Calculated properties

bare Ta(110), Cl atom (in BCl2; bonded to B) of the adsorbed product of the step BCl3 → BCl2* + Cl*, coverage 0.81 per nm²
functional: r²SCAN+rVV10
remark: the product may have lower forms
d(Cl–B): 1.78 Å
height above the topmost non-hydrogen atom of the adsorbate-free surface: 3.4 Å